Computed values

We ran DD-PBE0 on HSE06 geometries on the C_O-Sc_Hf complex in monoclinic HfO2 (charge 0, spin 1/2, on the O site with 3 Hf at a mean 2.08 Å, about C1 symmetry, nucleus: Hf with 6 O at 2.01 to 2.29 Å and 1 C at 2.49 Å, 2.49 Å from the atom with the most spin) (remark: the isotropic part lacks core polarization) and found that its A_iso(¹⁷⁷Hf) is 82.3 MHz and its ¹⁷⁷Hf anisotropic hyperfine parameter b (A∥ = a + 2b) is 6.92 MHz.